1. bare β-Ga2O3 (010) surface, surface O atom (bonded to 2 Ga; level with the surface's top heavy atom; one of 8 alike): HSE06 ΔSCF on r2SCAN+rVV10 geometries (remark: its lab check passed, but had no case like this; the surface is metastable, as it has a lower form) EB(O 1s) (E_vac = 0, calibrated to one experimental line) 535.42 eV, O 1s core-level shift with respect to the substrate line -0.87 eV
2. clean monoclinic HfO2(-111) surface, surface O atom (bonded to 2 Hf, and to Hf of the adsorbate; level with the adsorbate-free surface's top heavy atom) beside the adsorbed product of the step Hf(NMe2)4 → Hf(NMe2)3* + NMe2*, θ = 0.76 nm⁻²: PBEsol ΔSCF on r2SCAN+rVV10 geometries (remark: its lab check passed, but had no case like this; the product may have lower forms) O 1s BE (vs. E_vac of the adsorbate-free surface, one-point calibration to experiment) 535.50 eV, O 1s core-level shift with respect to the substrate line -0.15 eV
3. TiN(001)/monoclinic HfO2(010)/TiN(001) capacitor with excess oxygen (7.5 atoms/nm²), O atom (bonded to 3 Hf at 1.99 to 2.23 Å; 2.2 Å from the defect's centre; 3.8 Å into the monoclinic HfO2(010) from the electrode's outer plane) at an O vacancy (1.6 Å into the monoclinic HfO2(010) from the electrode's outer plane) in a stack: LAK ΔSCF on r2SCAN geometries (remark: atoms' shifts narrowly missed their lab check; one small model of the interface; a lower structure may be missing; the oxide's binding energies are probably too high) O 1s binding energy relative to the Fermi level, calibrated to one measured line 531.00 eV
4. bare, unpassivated amorphous InGaZnO4, surface O atom (bonded to Ga, Zn and In, and to In of the adsorbate; 1.9 Å below the adsorbate-free surface's top heavy atom) beside intact adsorbed In(NMe2)3, θ = 0.86 nm⁻²: HSE06 ΔSCF on r2SCAN+rVV10 geometries (remark: its lab check passed, but had no case like this; one small patch, and a learned potential made the glass) O 1s BE (vs. E_vac of the adsorbate-free surface, one-point calibration to experiment) 536.05 eV, O 1s core-level shift with respect to the substrate line 0.00 eV